Within DFT (r2SCAN), the (112) surface of κ-Ga2O3 (Pna21) is found to have a surface energy of 1.4 J/m2.

Within r²SCAN+rVV10, silver magnesium aluminum telluride (AgMg2AlTe4) (I-42m) is found to have a magnetization M of 0.0 μ_B/atom.